Calculated properties

Q: What does DFT-HSE06 give for Ti on Hf's site next to Zr on Hf's site in HfO2 (space group Pca21) (charge -2, spin 1, about C1 symmetry, nucleus: Hf with 7 O at 2.06 to 2.23 Å, 3.38 Å from the atom with the most spin) (remark: hardly checked against measurements for such a metal; the electron may be partly the host's own; the isotropic part lacks core polarization)?
A: The isotropic component of the ¹⁷⁷Hf hyperfine tensor is 3.53 MHz and the ¹⁷⁷Hf dipolar HFC A_dip (A∥ = A_iso + 2A_dip) is -0.11 MHz.

Task: estimate the PBEsol on HSE06 geometries result for the W-La pair (W_Hf–La_Zr) in HZO (HfZrO4) (space group Pc) (polar orthorhombic phase, Hf and Zr in alternate (001) planes, charge -1, spin 1, about C1 symmetry, nucleus: Hf with 7 O at 2.05 to 2.24 Å, 3.5 Å from the atom with the most spin) (remark: hardly checked against measurements for such a metal; the isotropic part lacks core polarization).
Answer: isotropic component of the ¹⁷⁷Hf hyperfine tensor 6.03 MHz and ¹⁷⁷Hf dipolar HFC A_dip (A∥ = A_iso + 2A_dip) 0.37 MHz